Relaxed structures from a DFT study of interstitial H near the interface of amorphous Y2O3 on amorphous SiO2

They can include metastable forms and reference structures, such as a clean host or a free molecule. Learned potentials proposed many of the starting structures, and made any amorphous part.

A periodic cell (HO130Si35Y40, charge -1), relaxed in r2SCAN:
206
Lattice="11 0 0 0 11 0 0 0 24.2653" pbc="T T T"
Si 1.25 5.844 0.154
Si 4.372 0.893 0.508
O 10.791 5.228 0.506
Y 9.14 6.724 0.542
Y 7.388 9.65 0.467
O 10.511 2.269 0.571
O 7.038 7.534 0.617
O 1.27 7.389 0.687
O 5.815 0.347 0.912
O 8.773 0.298 1.021
O 2.405 5.126 1.043
O 5.568 4.574 1.232
Y 5.213 6.697 1.188
O 9.185 8.632 1.544
O 3.389 1.556 1.645
O 8 3.096 1.702
O 3.836 8.338 1.719
O 0.922 10.974 1.81
Y 3.81 3.716 2.105
Y 10.166 3.954 2.345
O 8.727 5.907 2.494
O 6.762 9.64 2.547
Y 7.155 1.065 2.651
Y 2.134 6.985 2.8
Y 10.272 10.031 2.896
O 5.594 2.652 3.121
Y 6.985 4.426 3.233
Y 7.659 7.814 3.226
O 5.937 6.452 3.325
Y 1.964 1.036 3.384
O 0.505 2.753 3.566
O 3.374 5.163 3.672
O 0.535 5.579 3.675
O 0.719 8.453 3.669
Y 4.821 9.398 3.743
O 8.857 0.51 3.952
O 8.847 3.774 4.407
O 6.083 0.319 4.505
O 3.376 7.851 4.488
O 9.079 8.811 4.533
O 3.313 10.698 4.521
O 2.969 2.495 4.839
Y 10.377 7.03 4.823
O 0.638 0.168 4.873
Y 1.718 4.295 5.041
Y 10.013 1.94 5.156
Y 5.093 2.13 5.208
Y 4.611 6.147 5.237
O 6.35 8.45 5.248
O 6.019 4.257 5.371
Y 1.876 9.252 5.388
Y 7.663 10.331 5.52
O 9.03 6.279 6.348
O 0.508 3.075 6.497
Y 7.949 4.388 6.494
O 0.7 7.524 6.481
O 8.154 1.998 6.571
O 3.051 5.319 6.589
Y 1.996 1.317 6.678
H 10.764 0.758 7.035
O 4.209 1.434 7.169
O 4.166 8.137 7.346
Y 6.375 7.983 7.46
O 2.045 10.268 7.464
O 6.533 10.447 7.525
O 6.587 5.835 7.889
Y 2.324 6.951 7.938
Y 9.982 6.734 8.267
O 8.885 8.918 8.357
Y 10.911 10.141 8.427
Y 4.265 10.251 8.374
Y 7.558 1.201 8.488
O 9.02 4.437 8.54
Y 10.868 3.144 8.622
O 0.792 5.281 8.729
Y 4.162 2.861 8.797
O 2.01 2.106 8.909
O 0.546 8.148 9.083
O 9.699 1.225 9.206
O 6.395 2.917 9.377
O 5.8 8.665 9.528
Y 7.199 4.957 9.755
O 4.513 1.065 9.918
O 8.584 6.849 10.283
O 2.719 6.965 10.263
Y 7.754 9.065 10.291
O 3.17 9.706 10.334
O 0.621 10.656 10.427
O 7.59 0.203 10.583
O 3.555 4.085 10.636
Y 1.58 5.176 10.692
Y 2.476 0.782 10.865
O 0.139 3.389 10.951
O 5.473 5.91 11.049
Y 1.26 8.584 11.04
Y 4.508 8.006 11.157
Y 9.758 0.732 11.27
Y 6.031 1.582 11.521
O 10.938 6.502 11.486
Si 9.348 6.381 11.646
O 9.697 9.405 11.603
Si 4.606 4.719 11.74
O 8.684 4.888 11.831
O 8.19 2.303 12.122
O 5.56 3.569 12.271
O 6.32 8.998 12.412
O 0.785 1.446 12.484
Si 0.433 2.998 12.504
O 4.022 0.924 12.597
O 2.994 8.425 12.829
Si 8.647 3.621 12.893
O 3.624 5.497 12.885
O 8.864 7.303 12.921
O 1.606 4.043 12.981
Si 9.467 8.81 13.081
O 10.156 3.363 13.432
O 6.16 0.252 13.846
Si 2.342 5.223 13.836
O 10.928 8.697 13.786
Si 6.809 9.712 13.77
O 8.455 9.847 13.808
Si 4.508 0.486 14.048
O 1.272 6.441 14.01
O 7.784 4.096 14.152
Si 3.385 8.63 14.365
O 4.007 10.082 14.626
Si 0.778 7.768 14.821
O 4.405 7.49 14.954
O 4.089 1.56 15.187
O 6.789 6.316 15.197
O 6.523 8.927 15.165
O 2.68 4.792 15.346
O 2.064 8.579 15.309
Si 7.321 4.83 15.489
Si 5.86 7.543 15.674
O 0.071 4.27 15.941
O 6.097 3.984 16.106
O 10.906 7.496 16.144
Si 1.626 4.192 16.419
O 1.951 2.625 16.491
O 8.572 4.852 16.538
Si 3.323 1.794 16.59
O 9.363 2.338 16.828
Si 9.82 3.888 16.904
O 2.832 0.445 17.323
O 6.856 1.727 17.321
O 5.769 7.483 17.31
Si 5.894 3.053 17.395
O 4.341 2.669 17.49
Si 10.556 7.912 17.665
O 9.065 8.524 17.659
O 1.717 5.014 17.817
Si 8.383 1.607 17.896
O 4.153 9.352 17.953
O 8.925 0.113 18.129
O 6.775 9.743 18.095
O 10.359 4.08 18.433
Si 5.564 8.706 18.361
O 0.533 8.969 18.415
Si 8.319 9.673 18.509
O 10.625 6.588 18.554
Si 3.437 10.652 18.579
O 6.326 3.883 18.72
Si 0.434 5.222 18.817
O 4.522 0.633 19.262
O 8.388 2.37 19.329
O 2.392 10.162 19.706
Si 1.097 9.222 19.924
Si 7.17 3.238 19.951
O 5.589 8.466 19.964
O 8.461 9.315 20.091
O 0.938 5.226 20.334
Si 4.999 1.141 20.717
O 6.185 2.235 20.735
O 1.366 7.819 20.706
O 0.035 10.065 20.817
O 7.724 4.4 20.897
O 3.328 6.117 21.038
Si 1.738 6.315 21.235
O 8.404 6.929 21.316
O 3.745 1.849 21.436
Si 5.444 9.208 21.433
O 5.593 10.829 21.416
Si 8.295 8.53 21.48
O 5.916 6.162 21.68
Si 7.459 5.694 21.833
Si 4.412 5.849 22.219
O 4.159 8.775 22.189
O 6.895 8.9 22.229
Si 10.713 10.042 22.415
O 4.443 4.226 22.454
O 9.427 8.992 22.584
Si 3.682 2.82 22.743
O 1.353 6.038 22.77
O 10.261 0.479 23.03
O 1.042 9.746 23.223
O 8.148 1.953 23.312
O 7.843 5.298 23.342
O 2.26 2.771 23.4
O 4.059 6.611 23.575
O 4.806 2.209 23.823
Y 2.882 8.707 23.962
O 3.393 10.894 24.007
Y 6.874 3.424 24.125
Y 1.291 0.94 24.224
Si 9.342 1.372 24.183

A periodic cell (HO130Si35Y40, net moment 1 μB), relaxed in r2SCAN:
206
Lattice="11 0 0 0 11 0 0 0 24.2653" pbc="T T T"
Si 1.263 5.886 0.166
Y 9.104 6.684 0.408
Y 7.346 9.635 0.427
O 10.448 2.278 0.543
O 10.811 5.244 0.499
Si 4.318 0.876 0.572
O 6.995 7.532 0.616
O 1.273 7.424 0.719
O 5.735 0.277 0.988
O 8.77 0.252 1.007
O 2.427 5.176 1.049
O 5.543 4.558 1.223
Y 5.164 6.679 1.154
O 9.19 8.576 1.434
O 3.338 1.548 1.716
O 7.977 3.053 1.69
O 3.847 8.364 1.697
O 0.867 0.039 1.861
Y 3.785 3.718 2.104
Y 10.125 3.962 2.28
O 8.665 5.828 2.324
Y 7.16 1.049 2.636
O 6.85 9.633 2.561
Y 2.125 7.042 2.819
Y 10.203 9.973 2.756
O 5.584 2.644 3.115
Y 7.674 7.73 3.127
Y 6.954 4.42 3.195
O 5.913 6.441 3.287
Y 1.94 1.044 3.423
O 0.477 2.781 3.58
O 3.33 5.158 3.679
O 0.526 5.673 3.749
Y 4.872 9.422 3.692
O 0.801 8.587 3.766
O 8.921 0.526 3.921
O 8.823 3.872 4.369
O 9.088 8.767 4.404
O 6.119 0.321 4.497
O 3.451 7.867 4.454
O 3.313 10.713 4.503
O 2.976 2.503 4.87
Y 10.453 7.152 4.938
Y 1.691 4.303 5.037
Y 9.855 2.111 5.132
O 0.643 0.256 5.157
Y 5.148 2.144 5.21
Y 4.608 6.141 5.21
O 6.366 8.395 5.243
O 6.002 4.302 5.355
Y 2.088 9.202 5.513
Y 7.726 10.246 5.454
H 10.861 10.861 5.646
O 9.091 6.323 6.407
O 0.452 2.954 6.545
Y 7.889 4.508 6.549
O 8.079 2.224 6.554
O 2.997 5.366 6.569
O 0.75 7.683 6.59
Y 2.136 1.437 6.777
O 4.301 1.5 7.197
O 4.088 8.238 7.32
Y 6.365 8.018 7.47
O 2.037 10.397 7.512
O 6.574 10.437 7.471
O 6.58 5.862 7.958
Y 2.326 6.943 8.014
Y 7.638 1.179 8.394
Y 9.941 6.735 8.383
O 8.858 8.82 8.427
Y 10.916 10.041 8.38
Y 4.314 10.285 8.43
O 9.037 4.504 8.602
Y 10.894 3.238 8.67
O 0.825 5.309 8.78
O 2.087 2.2 8.926
Y 4.27 2.907 8.857
O 9.837 1.199 9.015
O 0.537 8.145 9.164
O 6.484 2.899 9.38
O 5.786 8.728 9.527
O 4.56 1.084 9.934
Y 7.216 4.95 9.85
O 2.731 6.993 10.315
Y 7.758 9.065 10.342
O 8.565 6.85 10.368
O 3.19 9.738 10.358
O 0.652 10.679 10.385
O 7.69 0.234 10.505
O 3.593 4.135 10.658
Y 1.606 5.203 10.766
Y 2.513 0.811 10.874
O 0.156 3.382 10.982
O 5.489 5.976 11.083
Y 1.266 8.631 11.103
Y 9.835 0.758 11.169
Y 4.519 8.054 11.192
Y 6.119 1.582 11.509
O 10.945 6.514 11.52
O 9.728 9.443 11.623
Si 9.36 6.395 11.719
Si 4.649 4.757 11.761
O 8.715 4.896 11.904
O 8.264 2.299 12.107
O 5.666 3.61 12.184
O 6.366 9.059 12.41
O 0.832 1.44 12.483
Si 0.466 2.988 12.54
O 4.086 0.952 12.587
O 3.004 8.455 12.844
Si 8.689 3.6 12.932
O 3.675 5.47 12.944
O 1.634 4.049 13.004
O 8.895 7.345 12.975
Si 9.508 8.853 13.108
O 10.196 3.345 13.475
O 10.988 8.721 13.773
Si 6.851 9.743 13.794
O 8.495 9.88 13.841
O 6.202 0.28 13.872
Si 2.375 5.22 13.881
Si 4.545 0.512 14.047
O 1.319 6.456 14.014
O 7.799 4.037 14.184
Si 3.41 8.654 14.38
O 4.045 10.103 14.618
Si 0.816 7.782 14.826
O 4.429 7.503 14.938
O 4.089 1.583 15.172
O 6.796 6.302 15.174
O 6.555 8.922 15.162
O 2.095 8.595 15.329
O 2.676 4.799 15.397
Si 7.318 4.816 15.495
Si 5.883 7.537 15.663
O 0.062 4.284 15.978
O 6.078 3.987 16.099
O 10.92 7.505 16.129
O 1.935 2.61 16.479
Si 1.615 4.18 16.456
Si 3.316 1.794 16.578
O 8.557 4.855 16.556
O 9.351 2.341 16.831
Si 9.802 3.89 16.928
O 2.842 0.434 17.299
O 6.842 1.716 17.297
O 5.773 7.477 17.297
Si 5.881 3.044 17.38
O 4.326 2.668 17.484
O 9.056 8.504 17.638
Si 10.553 7.906 17.652
Si 8.366 1.587 17.879
O 1.709 4.967 17.874
O 4.151 9.351 17.957
O 8.922 0.095 18.096
O 6.768 9.737 18.088
Si 5.561 8.697 18.351
O 0.515 8.97 18.41
O 10.322 4.075 18.465
O 10.629 6.581 18.538
Si 8.316 9.659 18.486
Si 3.432 10.656 18.57
O 6.323 3.869 18.704
Si 0.408 5.208 18.843
O 4.495 0.651 19.272
O 8.356 2.317 19.329
O 2.379 10.172 19.692
Si 7.159 3.22 19.934
Si 1.092 9.225 19.911
O 5.586 8.451 19.956
O 8.461 9.297 20.071
O 0.881 5.237 20.373
Si 4.99 1.142 20.725
O 1.383 7.827 20.696
O 6.149 2.266 20.751
O 0.035 10.061 20.819
O 7.747 4.386 20.858
O 3.304 6.062 21.024
Si 1.724 6.322 21.234
O 8.398 6.915 21.323
Si 5.442 9.212 21.411
O 5.625 10.83 21.389
O 3.74 1.808 21.497
Si 8.285 8.52 21.459
O 5.896 6.12 21.624
Si 7.441 5.67 21.787
Si 4.402 5.815 22.192
O 4.148 8.817 22.175
O 6.885 8.882 22.217
Si 10.694 10.04 22.408
O 4.445 4.199 22.491
O 9.411 8.985 22.57
Si 3.672 2.797 22.785
O 1.357 6.105 22.787
O 10.232 0.483 23.012
O 8.061 1.881 23.322
O 7.798 5.267 23.305
O 1.004 9.756 23.253
O 2.249 2.772 23.448
O 4.061 6.619 23.526
O 4.773 2.191 23.899
Y 2.87 8.717 23.931
O 3.329 10.906 24.05
Y 6.833 3.41 24.11
Y 1.245 0.952 24.23
Si 9.297 1.349 24.163

A periodic cell (HO130Si35Y40, net moment 1 μB), relaxed in r2SCAN:
206
Lattice="11 0 0 0 11 0 0 0 24.2653" pbc="T T T"
Si 1.23 5.884 0.175
Y 9.054 6.654 0.408
O 10.384 2.272 0.522
O 10.78 5.244 0.521
Y 7.284 9.611 0.467
Si 4.263 0.864 0.607
O 1.255 7.427 0.714
O 6.934 7.51 0.667
O 8.719 0.235 0.994
O 2.403 5.174 1.039
O 5.652 0.234 1.082
O 5.482 4.528 1.23
Y 5.098 6.643 1.182
O 9.148 8.549 1.421
O 3.254 1.571 1.697
O 7.917 3.026 1.682
O 3.823 8.373 1.703
O 0.791 0.073 1.867
Y 3.714 3.724 2.132
Y 10.022 3.907 2.258
O 8.603 5.769 2.31
O 6.866 9.624 2.619
Y 7.151 1.055 2.658
Y 10.142 9.982 2.74
Y 2.085 7.113 2.837
O 5.518 2.62 3.099
Y 7.647 7.675 3.121
Y 6.891 4.374 3.221
O 5.884 6.405 3.304
Y 1.838 1.09 3.451
O 0.425 2.851 3.577
O 3.304 5.24 3.66
Y 4.841 9.458 3.672
O 0.5 5.793 3.812
O 0.77 8.685 3.758
O 8.906 0.518 3.936
O 8.711 3.748 4.386
O 9.057 8.737 4.382
O 6.14 0.347 4.53
O 3.397 7.968 4.483
O 3.386 10.846 4.486
O 2.913 2.584 4.829
Y 1.655 4.393 5.029
Y 10.473 7.263 5.013
Y 5.007 2.096 5.149
Y 9.937 2.039 5.189
Y 4.58 6.219 5.205
O 0.733 0.417 5.275
O 6.303 8.331 5.262
O 5.941 4.241 5.404
Y 7.697 10.174 5.412
Y 2.009 9.415 5.471
O 9.078 6.382 6.428
O 2.9 5.541 6.517
O 0.53 3.073 6.564
Y 7.85 4.597 6.56
Y 2.073 1.506 6.728
O 0.675 8 6.67
O 8.729 2.629 7.032
O 4.239 1.591 7.222
O 4.104 8.281 7.391
O 6.513 10.478 7.43
Y 6.321 8.034 7.506
O 2.123 10.478 7.57
O 6.473 5.876 7.98
Y 2.293 7.078 7.986
Y 7.807 1.082 8.329
Y 0.015 10.061 8.341
Y 9.891 6.845 8.434
Y 4.333 10.347 8.402
Y 10.498 3.335 8.466
O 8.86 8.912 8.454
O 8.956 4.788 8.714
O 0.738 5.355 8.68
Y 4.434 2.931 8.879
O 9.983 1.147 9.022
O 2.139 2.181 9.096
O 0.529 8.179 9.229
O 6.592 2.881 9.299
O 5.822 8.796 9.559
H 1.541 2.628 9.719
Y 7.155 5 9.899
O 4.607 1.108 9.967
O 2.721 7.025 10.322
O 8.511 6.932 10.443
Y 7.781 9.115 10.377
O 3.245 9.735 10.381
O 0.742 10.667 10.436
O 7.775 0.287 10.457
O 3.571 4.202 10.594
Y 1.548 5.248 10.628
O 0.213 3.321 10.856
Y 2.662 0.703 11.025
O 5.458 6.055 11.066
Y 9.95 0.758 11.154
Y 4.54 8.105 11.195
Y 1.264 8.627 11.157
Y 6.224 1.586 11.477
O 10.925 6.513 11.502
Si 4.634 4.806 11.699
Si 9.343 6.428 11.746
O 9.753 9.468 11.666
O 8.699 4.925 11.91
O 5.724 3.666 11.973
O 8.323 2.305 12.093
O 6.428 9.132 12.447
O 0.929 1.485 12.478
Si 0.521 3.022 12.452
O 4.24 0.949 12.648
Si 8.726 3.613 12.913
O 1.654 4.127 12.876
O 3.05 8.516 12.87
O 3.752 5.449 12.968
O 8.949 7.356 13.041
Si 9.558 8.868 13.15
O 10.259 3.394 13.388
Si 2.4 5.231 13.832
O 0.061 8.743 13.767
Si 6.923 9.747 13.86
O 8.565 9.88 13.923
O 6.306 0.287 14.006
O 1.377 6.49 13.992
Si 4.658 0.515 14.127
O 7.836 3.997 14.183
Si 3.461 8.673 14.411
O 4.118 10.109 14.671
Si 0.87 7.798 14.831
O 4.462 7.497 14.943
O 4.143 1.591 15.219
O 6.802 6.251 15.177
O 6.614 8.872 15.19
O 2.655 4.747 15.337
O 2.143 8.607 15.356
Si 7.335 4.77 15.496
Si 5.913 7.5 15.676
O 0.059 4.228 15.953
O 6.099 3.925 16.087
O 10.951 7.507 16.114
Si 1.613 4.153 16.426
O 1.958 2.59 16.496
Si 3.342 1.784 16.614
O 8.568 4.816 16.56
O 9.351 2.299 16.833
Si 9.812 3.846 16.924
O 2.862 0.414 17.309
O 6.846 1.677 17.325
O 5.788 7.436 17.309
Si 5.901 3.017 17.395
O 4.342 2.66 17.532
Si 10.561 7.886 17.641
O 9.063 8.479 17.622
O 1.71 4.967 17.829
Si 8.375 1.551 17.894
O 4.154 9.31 17.951
O 8.929 0.059 18.11
O 6.773 9.703 18.085
Si 5.565 8.663 18.356
O 0.517 8.943 18.414
O 10.349 4.037 18.452
O 10.625 6.55 18.509
Si 8.32 9.621 18.485
Si 3.442 10.617 18.573
O 6.37 3.863 18.695
Si 0.42 5.188 18.82
O 4.516 0.596 19.277
O 8.382 2.291 19.338
O 2.383 10.139 19.691
Si 7.182 3.198 19.935
Si 1.09 9.202 19.916
O 5.586 8.432 19.962
O 8.459 9.249 20.067
O 0.885 5.218 20.351
Si 5.005 1.113 20.723
O 6.153 2.245 20.726
O 1.379 7.805 20.703
O 0.033 10.045 20.816
O 7.762 4.356 20.871
O 3.289 6.021 21.036
Si 1.711 6.295 21.24
O 8.392 6.881 21.334
Si 5.447 9.194 21.418
O 5.651 10.811 21.4
O 3.751 1.783 21.484
Si 8.284 8.486 21.464
O 5.882 6.084 21.598
Si 7.426 5.641 21.787
Si 4.397 5.781 22.195
O 4.143 8.818 22.174
O 6.883 8.845 22.225
Si 10.678 10.026 22.405
O 4.456 4.165 22.511
O 9.416 8.951 22.561
Si 3.666 2.761 22.78
O 1.323 6.085 22.789
O 10.19 0.465 23.001
O 8.003 1.863 23.313
O 7.753 5.25 23.314
O 0.987 9.761 23.257
O 2.23 2.75 23.411
O 4.061 6.605 23.517
O 4.756 2.137 23.897
Y 2.852 8.71 23.92
Si 9.245 1.327 24.141
Y 6.771 3.395 24.11
O 3.289 10.888 24.071
Y 1.213 0.954 24.238

A periodic cell (HO130Si35Y40, net moment 1 μB), relaxed in r2SCAN:
206
Lattice="11 0 0 0 11 0 0 0 24.2653" pbc="T T T"
Si 1.239 5.874 0.168
Y 9.068 6.662 0.407
O 10.399 2.267 0.511
O 10.784 5.24 0.508
Y 7.29 9.614 0.463
Si 4.277 0.863 0.584
O 1.265 7.418 0.707
O 6.943 7.514 0.671
O 8.726 0.238 0.99
O 2.405 5.157 1.037
O 5.666 0.239 1.064
O 5.488 4.526 1.229
Y 5.107 6.642 1.182
O 9.156 8.556 1.424
O 3.271 1.571 1.675
O 7.929 3.03 1.671
O 3.829 8.373 1.699
O 0.804 0.057 1.842
Y 3.726 3.721 2.147
Y 10.034 3.905 2.243
O 8.618 5.776 2.308
Y 7.161 1.056 2.65
O 6.865 9.627 2.616
Y 10.155 9.983 2.746
Y 2.095 7.111 2.829
O 5.54 2.622 3.094
Y 7.655 7.681 3.112
Y 6.909 4.379 3.216
O 5.898 6.408 3.304
Y 1.847 1.087 3.411
O 0.44 2.846 3.552
O 3.319 5.259 3.654
O 0.773 8.672 3.747
Y 4.846 9.469 3.679
O 0.512 5.791 3.803
O 8.906 0.512 3.933
O 8.724 3.742 4.37
O 9.059 8.73 4.389
O 6.144 0.348 4.524
O 3.406 7.974 4.481
O 3.383 10.858 4.501
O 2.943 2.601 4.763
Y 1.668 4.395 5.013
Y 10.477 7.25 5.01
Y 5.03 2.106 5.142
O 0.722 0.4 5.216
Y 9.948 2.04 5.171
Y 4.595 6.227 5.203
O 6.3 8.338 5.274
O 5.956 4.247 5.402
Y 7.699 10.173 5.412
Y 2.005 9.406 5.455
O 9.128 6.328 6.432
O 0.553 3.06 6.527
O 2.909 5.54 6.516
Y 2.09 1.481 6.64
Y 7.867 4.577 6.568
O 0.67 8.016 6.666
O 8.738 2.607 7.007
O 4.235 1.587 7.201
O 4.09 8.29 7.419
O 6.5 10.499 7.43
Y 6.329 8.057 7.524
O 2.088 10.481 7.55
O 6.525 5.902 7.985
Y 2.278 7.068 7.99
Y 7.802 1.098 8.311
Y 10.971 10.02 8.281
O 8.802 8.866 8.429
Y 4.297 10.348 8.414
Y 10.586 3.316 8.482
Y 9.864 6.804 8.452
O 8.971 4.734 8.741
O 0.741 5.354 8.669
Y 4.381 2.911 8.867
O 9.999 1.131 8.987
O 1.952 2.131 9.01
H 1.322 1.41 9.198
O 0.492 8.18 9.223
O 6.533 2.879 9.256
O 5.806 8.821 9.575
Y 7.154 4.981 9.899
O 4.543 1.13 9.991
O 2.681 7.015 10.331
O 7.771 0.3 10.438
Y 7.773 9.12 10.382
O 3.228 9.751 10.404
O 0.763 10.727 10.382
O 8.489 6.925 10.452
O 3.535 4.176 10.579
Y 1.511 5.196 10.63
O 0.058 3.358 10.926
O 5.423 6.045 11.029
Y 2.662 0.725 11.113
Y 9.948 0.792 11.13
Y 1.254 8.64 11.132
Y 4.518 8.097 11.192
Y 6.212 1.588 11.471
O 10.907 6.509 11.49
O 9.779 9.493 11.646
Si 4.604 4.798 11.671
Si 9.329 6.43 11.755
O 5.703 3.665 11.941
O 8.666 4.943 11.959
O 8.292 2.319 12.082
O 6.431 9.147 12.444
O 0.886 1.502 12.491
Si 0.446 3.036 12.483
O 4.253 0.965 12.687
Si 8.688 3.611 12.934
O 1.605 4.126 12.893
O 3.72 5.438 12.939
O 3.052 8.538 12.873
O 8.955 7.389 13.034
Si 9.576 8.895 13.133
O 10.202 3.378 13.463
Si 2.377 5.233 13.822
O 0.078 8.766 13.754
Si 6.939 9.755 13.857
O 8.58 9.904 13.902
O 6.323 0.292 14.023
O 1.368 6.502 13.983
Si 4.681 0.522 14.163
O 7.756 3.958 14.189
Si 3.47 8.682 14.413
O 4.127 10.116 14.691
Si 0.873 7.813 14.822
O 4.478 7.505 14.929
O 6.811 6.255 15.165
O 6.638 8.873 15.183
O 4.176 1.597 15.258
O 2.657 4.761 15.327
O 2.152 8.607 15.358
Si 7.316 4.767 15.501
Si 5.926 7.505 15.666
O 0.071 4.236 15.95
O 6.071 3.967 16.133
O 10.947 7.528 16.101
Si 1.625 4.163 16.423
O 1.975 2.602 16.497
O 8.571 4.808 16.537
Si 3.354 1.794 16.641
O 9.365 2.3 16.831
Si 9.819 3.848 16.913
O 2.863 0.423 17.327
O 6.852 1.706 17.332
O 5.796 7.439 17.299
Si 5.897 3.038 17.428
O 4.342 2.667 17.575
Si 10.567 7.899 17.632
O 9.068 8.49 17.622
O 1.719 4.978 17.826
Si 8.383 1.564 17.895
O 4.152 9.304 17.944
O 8.925 0.068 18.111
O 6.772 9.707 18.078
Si 5.568 8.663 18.348
O 10.351 4.05 18.441
O 0.529 8.95 18.406
O 10.633 6.56 18.497
Si 8.319 9.628 18.483
Si 3.45 10.61 18.578
O 6.373 3.872 18.732
Si 0.425 5.197 18.812
O 4.541 0.573 19.277
O 8.4 2.303 19.34
O 2.393 10.136 19.698
Si 1.095 9.201 19.912
Si 7.197 3.191 19.955
O 5.59 8.433 19.954
O 8.456 9.253 20.065
O 0.887 5.221 20.343
Si 5.018 1.1 20.724
O 6.18 2.218 20.733
O 1.381 7.803 20.698
O 0.032 10.041 20.807
O 7.771 4.341 20.904
O 3.295 6.022 21.031
Si 1.716 6.294 21.234
O 8.398 6.877 21.321
Si 5.447 9.181 21.416
O 5.644 10.799 21.42
O 3.759 1.788 21.46
Si 8.286 8.482 21.458
O 5.889 6.087 21.596
Si 7.432 5.644 21.793
Si 4.403 5.782 22.191
O 4.143 8.793 22.165
O 6.885 8.833 22.222
Si 10.681 10.02 22.396
O 4.465 4.165 22.497
O 9.419 8.945 22.555
Si 3.675 2.761 22.761
O 1.333 6.078 22.783
O 10.194 0.458 22.994
O 0.994 9.753 23.242
O 8.014 1.869 23.306
O 7.755 5.266 23.324
O 2.237 2.744 23.387
O 4.067 6.596 23.519
O 4.768 2.133 23.871
Y 2.858 8.705 23.916
Si 9.254 1.326 24.134
Y 6.779 3.398 24.104
O 3.302 10.883 24.053
Y 1.222 0.949 24.214
